Calculated properties

We ran HSE on a Si-on-C antisite adjacent to an O interstitial defect in 4H-SiC (4H polytype, charge +1, spin 1/2, on the quasi-cubic site of C, about C1 symmetry, nucleus: Si with 4 C at 1.87 to 1.89 Å, 4.63 Å from the atom with the most spin) (remark: this charge is never the stable one; the isotropic part lacks core polarization) and found that its smallest-magnitude principal value of the ²⁹Si hyperfine tensor is -43.5 MHz, its median-magnitude eigenvalue of A(²⁹Si) is -45.0 MHz and its ²⁹Si principal hyperfine coupling constant of largest magnitude is -65.4 MHz.

We ran r²SCAN on Ho-doped polar orthorhombic HfO2 (Pca2₁) with Ho on 12.5% of cation sites and charge-compensating vacancies on 3.12% of O sites (stress-free, one Hf28Ho4O62 SQS, monodomain, 1 = long axis, 3 = polarization direction with fluorite as the nonpolar reference) (remark: not checked against measurements) and found that its piezoelectric coefficient e33 is -0.68 C/m², its piezoelectric coefficient e31 is -0.61 C/m², its piezoelectric coefficient e32 is -1.05 C/m², its piezoelectric coefficient e15 is 0.09 C/m² and its piezoelectric coefficient e24 is 0.63 C/m².

When one impact of a neutral 25 eV Ar atom on initially bare TiN(100), after adding 8.4 Cl per nm² (incident along the normal, on a line that passes 1.36 Å from Cl 2.2 Å above the top and 1.01 Å from N 0.3 Å below the top, slab at 0 K, depths below the host's highest atom, negative above it) is calculated with r²SCAN molecular dynamics (remark: one trajectory, not a mean), the increase in potential energy at t = 41 fs is 4.99 eV, the increase in potential energy at t = 50.6 fs is 9.16 eV, the increase in potential energy at t = 56.1 fs is 12.79 eV, the increase in potential energy at t = 67.5 fs is 13.35 eV, the increase in potential energy at t = 114.2 fs is 12.96 eV and the increase in potential energy at t = 153.5 fs is 9.76 eV.

When the entrance-channel complex of the gas-phase GaH(C2H5)2 + AlH3 → GaH2(C2H5) + AlH2(C2H5) exchange reaction (S = 0) is calculated with r²SCAN-D4//ωB97X-D3(BJ) (remark: not checked against measurements), the ΔH_298 with respect to the isolated reactants is -141.2 kJ mol⁻¹.

We ran RPBE//rev-vdW-DF2 on O2* → 2 O* on Cp-precovered Ir(111) (1.9 Cp/nm²) (slab area 1.61 × 10⁻¹⁴ cm² per cell) (remark: an adsorbed state may be short-lived; the layer has a lower arrangement that the search missed) and found that its activation barrier relative to the adsorbed reactant is 0.07 eV.

When missing N atom near the interface of a SiO2 film on GaN(1-100) (depth 1.8 Å in GaN from interface 2, 4 Ga nearest neighbours) is calculated with HISS (remark: one site in one model; shallow levels aren't counted; the defect moves or rebonds away from this site; a charge may be bound only by the small cell), the stable defect charge at E_F − E_V = 0, with E_V that of GaN is 3 e.

When Ca replacing Ga adjacent to Fe replacing Ga in GaN (charge +1, spin 5/2, about Cs symmetry, nucleus: Ga with 4 N at 1.94 to 1.97 Å, 3.17 Å from the atom with the most spin, mean of 2 alike) is calculated with HSE (remark: the ground state is unsure), the ⁶⁹Ga quadrupole coupling constant is 7.91 MHz, the nuclear quadrupole coupling asymmetry η is 0.69, the atomic spin population (Voronoi partitioning) is 0.009 electrons, the spin-up minus spin-down s occupation in the atom's PAW sphere is 0.002 electrons, the l = 1 component of the spin population in the atom's PAW sphere is 0.005 electrons and the integrated d spin density inside the atomic PAW sphere is 0.003 electrons.

We ran r²SCAN molecular dynamics on one impact of a neutral 25 eV Ar atom on α-cristobalite SiO2 (101) with 4.9 Q3 silanols/nm², after 2.5 HCl/nm² was added (incident along the normal, aimed at a point 0.1 Å from the highest Si atom, on a line that passes 1.16 Å from H 0.5 Å above the top and 0.81 Å from O 0.1 Å below the top, slab at 0 K, depths below the host's highest atom, negative above it) (remark: the total energy wasn't well conserved; one trajectory, not a mean) and found that its slab kinetic energy at 34.6 fs is 11.01 eV, its slab kinetic energy at 44.6 fs is 10.40 eV, its slab kinetic energy at 97.8 fs is 7.65 eV, its slab kinetic energy at 158 fs is 8.59 eV, its slab kinetic energy at 242.2 fs is 6.52 eV and its slab kinetic energy at 305.1 fs is 6.04 eV.

When an In dangling bond (backed by two P and one O) with Si in place of the In near the interface of Al2O3 on In-terminated InP(001) (site in InP, distance to interface 2 = 0.3 Å, lower (001) face terminated by cations, next to Al2O3) is calculated with TASK (remark: one site in one model; a metastable level in HSE06; the defect moves or rebonds away from this site; the same calculation in HSE06 missed its lab check), the Fermi level position above the InP VBM where the stable charge state changes between -1 and -2 is 1.77 eV.

We ran r²SCAN on hydrogen interstitial defect in a-In-Sn-O, In/Sn = 9/1 (H attached to In (1.83 Å) and a second In (2.06 Å), 2.63 Å from the closest O, charge state q = -1) (remark: a learned potential made the glass; this method's wavenumbers just missed their lab check) and found that its harmonic ν_max of H is 1363 cm^-1 and its Bader charge on H is -0.41 e.

We ran HSE06 on r²SCAN geometries on Lomer edge dislocation with an O interstitial in C in Fd-3m (Burgers vector 1/2⟨110⟩, line along ⟨110⟩, glide plane (001), core structure: 5/7 ring, one defect per 10.1 Å of line) (remark: not checked against measurements; the crystal between the cell's cores is strongly sheared) and found that its equilibrium charge state q at the dislocation core for E_F = E_VBM + E_g/2 is 0.00 e and its ground-state charge of the defect in bulk material away from the dislocation, E_F at the middle of the band gap is 0.00 e.

When an In atom (neighbours O at 2.10, 2.12, 2.18, 2.24, 2.26 and 2.44 Å; nearest metal Ga at 3.06 Å; 4.8 Å from the defect) at an O vacancy with one H 3.2 Å away (charge 0; as H on metal; the missing O was bonded to 1 In and 2 Ga; the metals nearest to the vacant site are In at 1.6 Å, Ga at 2.0 Å, Ga at 2.7 Å, Ga at 3.5 Å and In at 3.7 Å) in amorphous ternary oxide containing indium and gallium in a mole ratio of 1 to 1 is calculated with LAK on r²SCAN geometries (remark: not checked against measurements; a learned potential made the glass; the isotropic part lacks core polarization; this form is never the stable one in HSE06), the isotropic hyperfine interaction with the indium-115 nucleus is 39.2 MHz, the ¹¹⁵In hyperfine interaction along the principal axis of weakest coupling is 36.5 MHz, the middle eigenvalue of the In-115 hyperfine matrix (ordered by magnitude) is 37.2 MHz and the ¹¹⁵In hyperfine coupling tensor principal component (largest in magnitude) is 43.8 MHz.

When Co replacing Ir in IrO2 in P42/mnm is calculated with r²SCAN, the Bader charge on Co is 1.60 e, the μ(Co) is 2.76 Bohr magnetons, the relaxation volume ΔV_rel is -2.0 Å^3 and the shortest cobalt-oxygen distance is 1.96 Å.

When the band of the umbrella of CH3 bonded to N (mixed with the antisymmetric deformation of CH3 bonded to Si; 2 modes per cell) at the reacting site after the step SiMe3(NMe2) → SiMe3* + NMe2* on bare Rh(111) (1.0 nm² cell) is calculated with r²SCAN+rVV10 (remark: not checked against measurements; the product may have lower forms), the integrated IR absorption intensity per cell, polarised along the surface normal is 3.1 km/mol.

When the dissociation of adsorbed AlCl3 into adsorbed AlCl2 and Cl on CO-precovered Al/Ni-terminated NiAl(110) (8.5 CO/nm²) (slab area 0.94 × 10⁻¹⁴ cm² per cell) is calculated with rev-vdW-DF2 (remark: this method missed its lab check on clean surfaces' barriers; the barrier may be too high, as the path starts above the reactants' lowest state; the saddle has no imaginary mode on a rigid slab; it binds differently on the clean surface), the TS energy shift, covered minus clean surface, gas-referenced is 1.12 eV.

We ran ωB97M-V/SMD//B3LYP-D4 on IM2 (aqueous Zr–O cleavage by HF2⁻, Zr(OH)3-OZr(OH)3 cluster model of ZrO2) (4 further explicit waters, etchant at 1 mol/L, a path on which the metal first binds the new group; at this point: with the bond whole and a new group other than water on the metal) and found that its Zr-O WBO (bond to leaving group) is 0.48, its net atomic charge of the zirconium centre from intrinsic atomic orbitals is 1.81 e and its q_IAO(leaving O) is -0.83 e.

When Cu replacing Ga in GaP (charge 0, spin 1, about C3v symmetry, nucleus: Cu with 4 P at 2.27 to 2.32 Å, part of the defect and with the most spin) is calculated with PBEsol on HSE06 geometries (remark: sensitive to the k-mesh), the atomic spin population (Voronoi partitioning) is 0.297 electrons.

We ran HSE on N replacing O adjacent to Na replacing Mg in MgO (ground-state configuration in each charge state) (remark: the supercell may bias an open shell's anisotropy; not checked against measurements) and found that its variation in defect formation energy with Fermi level at the top of the valence band, charge state +3, isotropic volume change of -1.5% is 394 meV, its variation in defect formation energy with Fermi level at the top of the valence band, charge state +3, isotropic volume change of +1.5% is -393 meV, its formation energy relative to the unstrained crystal at -2% biaxial strain in the (001) plane, most stable orientation, defect charge +3, Fermi energy at the valence band edge is 707 meV, its formation energy relative to the unstrained crystal at +2% biaxial strain in the (001) plane, most stable orientation, defect charge +3, Fermi energy at the valence band edge is -747 meV, its formation energy at -1% strain under [110] uniaxial stress relative to the unstrained crystal, charge state +3, energetically most favourable orientation, Fermi level at the valence band maximum is 197 meV and its formation energy at +1% strain under [110] uniaxial stress relative to the unstrained crystal, charge state +3, energetically most favourable orientation, Fermi level at the valence band maximum is -106 meV.

When an F atom (bonded to 2 La of the surface) of reacted F2 (split into 2 × F (on La)) on bare h-La2O3(0001) (at a coverage of 0.83/nm²) is calculated with r²SCAN ΔSCF on r²SCAN+rVV10 geometries (remark: not checked against measurements; other products may be lower), the F 1s XPS shift, initial-state part (ref. F bonded to F in F2 gas) is -5.44 eV.

We ran HSE06-D3(BJ)//r²SCAN+rVV10 on the reaction OH* + EtSH → SEt* + H2O (surface group's replacement) on hydroxylated wurtzite ZnO(0001), with 5.6 bridging OH per nm² (1.08 nm² cell) (remark: not checked against measurements; a higher saddle may lie on the way; the polar slab has an unscreened field; the product isn't quite the equation's; the saddle covers only a later part of the step; the saddle covers only part of the step) and found that its reverse barrier height with respect to the products in their adsorbed state is 0.01 eV.

When Si2N2O/Si(001) interface with a nearby nitrogen vacancy (0.4 Å from interface 1 in a-Si2N2O, coordinated by 3 Si) is calculated with HSE (remark: one site in one model; this method missed its lab check), the 29Si isotropic hyperfine interaction at the main spin-bearing atom, charge state 0 is -919.9 MHz.

When adsorbed MoF6 on Mo(321) with preadsorbed O at 10.8 atoms/nm² (slab area 1.11 × 10⁻¹⁴ cm² per cell) is calculated with rev-vdW-DF2 (remark: the layer rearranges into a higher form than its reference, and a lower one may exist; it may split as it lands), the shortest bond between an Mo atom of the adsorbate and an Mo atom of the surface is 2.70 Å, the shortest F-Mo distance (adsorbate F, surface Mo) is 2.15 Å and the max. Mo-F bond length (adsorbate) is 2.21 Å.

When a surface Al atom (bonded to 4 O, and to O of the adsorbate; 1.1 Å below the adsorbate-free surface's top heavy atom) beside intact adsorbed Hf(MeCp)2Me(OMe) on a-Al2O3 functionalized with OH at 7.2 groups/nm² (at a coverage of 0.45/nm²) is calculated with HSE06 ΔSCF on r²SCAN+rVV10 geometries (remark: its lab check passed, but had no case like this; one small patch, and a learned potential made the glass; the surface is metastable, as it has a lower form; its calibration, in a metal, may not carry over; a bond of the surface opens), the E_B(Al 2p3/2) (adsorbate-free surface E_vac = 0, calibrated to one experimental line) is 79.45 eV.

When the gas-phase protolysis IrF6 + H2O2 → Ir(OOH)F5 + HF is calculated with r²SCAN-D4 on a saddle from the learned potential OrbMol-v2 (remark: not checked against measurements; DFT didn't confirm this saddle; strong spin-orbit coupling is left out), the E_elec(TS) − E_elec(separated reactants) on the doublet surface is 117.3 kJ mol⁻¹.